First-principles data

formula; symmetry; theory; result
In3La2Pt4Sn; P-4m2, #115; DFT (r2SCAN); "Im ε_inter at ħω = 3 eV 8.4; Im ε_inter at ħω = 5 eV 7.6"
CdGdSn2; P4/mmm, #123; DFT (r2SCAN); density of states at the Fermi level 0.38 per eV per atom